According to HSE06@PBE, Cd2SeTe (P-4m2) has a computed energy gap of 1.1 eV. At the DFT (PBEsol) level, Co1 Ge3 Ni3 Si1 (No. 6) ([100], [010] shear strain component = +2.25%) shows an average nearest-neighbour interatomic distance of 2.301 Å, a d$_{min}$(Co–first shell) of 2.302 Å and a largest Co–ligand distance in the first coordination shell of 2.793 Å. At the optB88-vdW level, marcasite-type osmium diantimonide (+2% axial strain in the [100] direction) (remark: doubtful) shows an average electron effective mass of 0.74 m₀. At the DFT (PBEsol) level, Hf3Nb2Cr3N8 (Pm) shows a volume per atom of 10 Å³/atom.